Calculations on the trigonal TiMoN$_{2}$ (10$\bar{1}$0) surface [P$\bar{3}$m1, trigonal] (7.4 Å thick layer) with r²SCAN+SOC (remark: doubtful: it includes the strain energy of another functional's geometry) yield a surface energy σ of 2.22 J/m².
Calculations on the (1 1 0) surface of carobbiite (KF) (7.5 Å thick layer) with PW91 (remark: doubtful: it includes the strain energy of another functional's geometry) yield a surface energy σ of 0.39 J/m².
Calculations on the rhombohedral ordered Zr$_{0.5}$Ti$_{0.5}$N (10$\bar{1}$0) surface [R$\bar{3}$m, rhombohedral] (4.5 Å thick layer) with GGA-PBE yield a surface energy σ of 2.54 J/m².
Calculations on the (100) face of InGaAl2N4 [I-4] (t_film = 9.2 Å) with GGA-PBE yield a surface energy σ of 2.42 J/m².
Calculations on the orthorhombic Na$_{2}$PdAs$_{2}$ (1 0 0) surface [Cmcm, orthorhombic] (12.0 Å thick layer) with GGA-PBEsol (remark: doubtful: it includes the strain energy of another functional's geometry) yield a surface energy σ of 0.37 J/m².
With GGA-PBEsol, we obtain for the monoclinic Ru$_{2}$GaBi (0 0 1) surface [P2$_{1}$, monoclinic] (5.1 Å thick layer) a surface energy σ of 0.80 J/m².
Calculations on the rhombohedral ordered CdSe$_{0.5}$Te$_{0.5}$ (11$\bar{2}$0) surface [R3m, rhombohedral] (4.5 Å thick layer) with GGA-PBE yield a surface energy σ of 0.17 J/m².
Calculations on the (0 0 1) surface of froodite (Bi$_{2}$Pd) (16.8 Å thick layer) with r²SCAN (remark: doubtful: it includes the strain energy of another functional's geometry) yield a surface energy σ of 0.43 J/m².